Computed values

## Al2Zn5S8 (space group I-4m2, tetragonal)
r²SCAN+rVV10 results
net moment: 0.0 μB/atom

## (021)-oriented Bi2Ag2Ca surface (space group Cmcm, orthorhombic)
r²SCAN+rVV10 results
work function: 4.3 eV

## antiperovskite Ti3InC (space group Pm-3m), (100) surface
r2SCAN results
surface energy: 2.0 J/m2

## (001)-oriented Cu2CaGe2 surface (space group I4/mmm, tetragonal)
r2SCAN results
work function: 2.9 eV

## chalcopyrite silver aluminum sulfide
r²SCAN+rVV10 results
remark: no self-trapped carrier was found
hole self-trapping energy: 0.00 eV

## CdCo7B16O32 (space group C2)
r²SCAN+U results
density: 4.46 g/cm³
energy above competing phases: 56 meV/atom

## MgMn2(PO4)2 (space group P21/c)
r²SCAN+U results
density: 3.47 g/cm³
energy above competing phases: 1 meV/atom

## TaHf5C4 (space group C2/m, monoclinic)
r2SCAN results
mean surface energy of the equilibrium shape: 1.851 J/m²
share of the equilibrium shape on its main form of face: 55 %
flatness of the equilibrium shape: 1.08
elongation of the equilibrium shape: 1.07
sphericity of the equilibrium shape: 0.84
formation energy of a 5 nm particle: -0.577 eV per atom

## S2O5F2 (space group P-421c, tetragonal)
a fit to the RPA's screening (on r²SCAN's bands) results
inverse range of the screening: 1.42 Å⁻¹

## ZrCuKTe3 (space group Cmcm, orthorhombic)
r²SCAN+rVV10 results
energy of formation: -0.9 eV/atom

## Co2MnLu2 (space group Immm, orthorhombic)
r2SCAN results
energy of the cheapest swap of two unlike atoms: 0.46 eV

## Ga3TcN20O56 (space group I-4, tetragonal)
r²SCAN+rVV10 results
bulk modulus: 15 GPa

## (10-2)-oriented Zr9O2N4 surface (space group C2/m, monoclinic)
r2SCAN results
surface energy: 1.8 J/m2

## (22-1)-oriented Cu2TlTe3 surface (space group Cc, monoclinic)
r²SCAN+rVV10 results
surface energy: 0.5 J/m2

## Rh2BaP2 (space group I4/mmm, tetragonal)
r2SCAN results
density: 6.79 g/cm³
energy above competing phases: -96 meV/atom
cohesive energy: 5.03 eV/atom
states at Fermi level: 0.65 per eV per atom

## In2SnBr6 (space group R3)
HSE06+D3 results
volume: 34 Å³/atom